[r2SCAN molecular dynamics] (111)-oriented Si slab terminated with one H per top atom and then given 2.6 Br-for-H substitutions per nm², recoil ejection of SiBr from the surface, single 18.73 eV recoil event, entire SiBr fragment knocked perpendicularly away from the surface, initially held by 3 Si–Si bonds with its Si atom 2.25 Å lower than the highest atom, lateral cell area 1.15 nm², 0 K: Δz(SiBr, t = 9.1 fs) = 0.52 Å, Δz(SiBr, t = 18.58 fs) = 1.04 Å, Δz(SiBr, t = 28.37 fs) = 1.54 Å, Δz(SiBr, t = 38.53 fs) = 2.02 Å, Δz(SiBr, t = 50.91 fs) = 2.58 Å, Δz(SiBr, t = 62.08 fs) = 3.06 Å